Computed values

[PBEsol ΔSCF on r2SCAN+rVV10 geometries] α-cristobalite SiO2(101) with 4.9 single silanols per nm², Hf atom (in C2H7HfO2; bonded to H and 2 O, and to 2 O of the surface) of the adsorbed product of the step O-Hf(OMe)3* → O-HfH(OMe)2* + H2C=O (earlier: Hf(OMe)4 monomer binds at O-H and loses OMe as MeOH), coverage 0.61 per nm² (remark: not checked against measurements; the product may have lower forms; less sure for a transition metal in a compound): core-level Hf 4f7/2 binding-energy shift (relative to Hf bonded to 4 O in gaseous Hf(OMe)4) = 0.78 eV